- NiSi (space group Pnma), MnP structure with b < a < c, sheared on the (100) plane in the [010] direction, remaining stresses relaxed to zero: r2SCAN meta-GGA change in volume when sheared to 1.4% strain 0.0 %, change in volume when sheared to 3.5% strain 0.1 %, change in volume when sheared to 7% strain 0.5 %, change in volume when sheared to 10.5% strain 1.1 %, change in volume when sheared to 10.9% strain 1.2 %, change in volume when sheared to 11.4% strain 1.1 %
- Si (space group Fd-3m), ordered alloy with In on 1 of 16 Si sites, neutral Si15In cell of symmetry F-43m, in tension along [111], other stresses relaxed: r2SCAN meta-GGA volume change at 15% tensile strain 10.0 %, volume change at 17.5% tensile strain 11.6 %, volume change at 18.8% tensile strain 12.3 %, volume change at 20% tensile strain 12.7 %
- GaAs (space group F-43m), under (110)[1-10] shear, all other stress components relaxed: r2SCAN meta-GGA change in volume when sheared to 42% strain -5.3 %, change in volume when sheared to 45.5% strain -6.4 %, change in volume when sheared to 49% strain -7.6 %, change in volume when sheared to 52.5% strain -9.0 %
- CoSi2 (space group Fm-3m), fluorite phase, relaxed tensile test along [111], constant confining pressure of 8 GPa, σ and ε referenced to the hydrostatically compressed crystal: r2SCAN meta-GGA (remark: the structure may change to another form before the highest stress) volume change at 10% tensile strain 3.2 %, volume change at 12.5% tensile strain 4.3 %, volume change at 15% tensile strain 5.6 %, volume change at 17.5% tensile strain 6.9 %, volume change at 20% tensile strain 8.2 %, volume change at 22.5% tensile strain 9.5 %
- Al (space group Fm-3m), [100] tensile deformation with full transverse and shear relaxation: r2SCAN meta-GGA volume change at 1% tensile strain 0.4 %, volume change at 2.5% tensile strain 1.0 %, volume change at 5% tensile strain 2.2 %, volume change at 7.5% tensile strain 3.5 %, volume change at 10% tensile strain 4.9 %, volume change at 12.5% tensile strain 6.5 %
- ZnO (space group P63mc), wurtzite-type, sheared along [1-100] on (0001) with the remaining stresses relaxed to zero: r2SCAN meta-GGA change in volume when sheared to 21% strain -2.2 %, change in volume when sheared to 24.5% strain -3.0 %, change in volume when sheared to 28% strain -4.0 %, change in volume when sheared to 31.5% strain -4.9 %, change in volume when sheared to 35% strain -6.1 %, change in volume when sheared to 38.5% strain -7.2 %
- Ga2O3 (space group C2/m), β-Ga2O3 type, a > c > b, monoclinic angle 104°, pure shear stress on the (001) plane in the [010] direction: r2SCAN meta-GGA change in volume when sheared to 14% strain 3.4 %
- W (space group Im-3m), [210] tensile deformation with full transverse and shear relaxation: r2SCAN meta-GGA volume change at 1% tensile strain 0.5 %, volume change at 2.5% tensile strain 1.1 %, volume change at 5% tensile strain 2.3 %, volume change at 7.5% tensile strain 3.4 %, volume change at 10% tensile strain 4.4 %, volume change at 12.5% tensile strain 5.2 %
- NiAl (space group Pm-3m), constant hydrostatic P = 8 GPa, tension ∥ [100], other σij relaxed, σ and ε referenced to the state under P alone: r2SCAN meta-GGA (remark: past the first instability in r2SCAN) volume change at 70% tensile strain 29.6 %
- Ge (space group Fd-3m), in hydrostatic tension: r2SCAN meta-GGA change in volume at 0.8% average linear strain 2.4 %, change in volume at 2% average linear strain 6.1 %, change in volume at 4% average linear strain 12.5 %, change in volume at 6% average linear strain 19.1 %, change in volume at 8% average linear strain 26.0 %, change in volume at 10% average linear strain 33.1 %
- InP (space group F-43m), under (001)[100] shear, all other stress components relaxed: r2SCAN meta-GGA (remark: past the peak, where the crystal may have given way) change in volume when sheared to 30.6% strain -9.2 %
- CaF2 (space group Fm-3m), fluorite-type structure, in tension along [100], other stresses relaxed: r2SCAN meta-GGA (remark: past the first instability in r2SCAN) volume change at 57.5% tensile strain 64.5 %, volume change at 60% tensile strain 69.4 %
- RuAl (space group Pm-3m), (110)[001] shear at a constant hydrostatic pressure of 8 GPa, other stress components relaxed, stress and strain relative to the hydrostatic state: r2SCAN meta-GGA (remark: run without spin, though a magnetic state lies lower at the highest stress) change in volume when sheared to 1.4% strain 0.0 %, change in volume when sheared to 3.5% strain 0.1 %, change in volume when sheared to 7% strain 0.3 %, change in volume when sheared to 10.5% strain 0.6 %, change in volume when sheared to 14% strain 1.1 %, change in volume when sheared to 17.5% strain 1.7 %
- HfO2 (space group P21/c), baddeleyite structure, axes a < b < c, β = 100°, in tension along [001], other stresses relaxed: r2SCAN meta-GGA volume change at 7.8% tensile strain 4.1 %
- IrO2 (space group P42/mnm), rutile-type structure, in tension along [100], other stresses relaxed: r2SCAN meta-GGA (remark: run without spin, though a magnetic state lies lower at the highest stress) volume change at 15% tensile strain 0.7 %, volume change at 17.5% tensile strain 0.8 %, volume change at 20% tensile strain 1.2 %, volume change at 22.5% tensile strain 1.5 %, volume change at 25% tensile strain 2.0 %, volume change at 27.5% tensile strain 2.4 %
- SrTiO3 (space group Pm-3m), cubic perovskite lattice, sheared along [110] on the (001) plane, other strains unconstrained: r2SCAN meta-GGA (remark: in r2SCAN the structure is unstable, or nearly so, even before it's strained) change in volume when sheared to 1.4% strain 0.0 %, change in volume when sheared to 3.5% strain 0.0 %, change in volume when sheared to 7% strain 0.1 %, change in volume when sheared to 10.5% strain 0.2 %, change in volume when sheared to 14% strain 0.4 %, change in volume when sheared to 17.5% strain 0.7 %